DFT results

With r2SCAN, we obtain for CDy3Sn (Pm-3m) an unscreened plasma energy of the conduction electrons of 3.28 eV, a first (lowest) plasmon energy of 0.67 eV, an onset of interband transitions of 0.66 eV, an energy width of the transparent range above the plasmon of 0.00 eV, a solar-weighted absorptance of an optically thick sample of 55 % and a VLT (10 nm film) of 29 %.